Simulation summary

We ran PBEsol on neutral antisite Fe on the Mn sublattice (Fe(Mn)) in MnFeSi2 [P4/mmm, no. 123] (relative to the pure elements, supercell of 32 atoms) and found that its defect formation energy is -0.35 eV.
We ran PBEsol on a neutral missing Ge atom (V(Ge)) (site 1 of 4) in La2FeGe4 [Amm2, no. 38] (relative to the pure elements, supercell of 35 atoms) and found that its defect formation energy is 1.82 eV.
We ran PBEsol on a neutral missing C atom (Va(C)) (site 1 of 6) in VSiC2 [P3m1, no. 156] (relative to the pure elements, supercell of 48 atoms) and found that its defect formation energy is 0.95 eV.
When a neutral missing Y atom (V(Y)) (site 2 of 2) in Y8InSn5 [I-4, no. 82] (relative to the pure elements, supercell of 28 atoms) is calculated with PBEsol, the defect formation energy is 2.91 eV.